Computed values

Calculations on a P-on-In antisite next to a P-on-In antisite in zinc-blende InP (charge 0, C1 symmetry, atom: the defect's P with the longer distance to its nearest P, with 3 P as neighbours) with r2SCAN (remark: further local modes may be missing) yield an on-site force constant along the stiffest axis (all other atoms fixed) of 9.91 eV/Å², a self-force constant along the middle principal axis with the rest of the lattice frozen of 9.29 eV/Å² and a lowest eigenvalue of the single-atom Hessian (all other atoms frozen) of 6.81 eV/Å².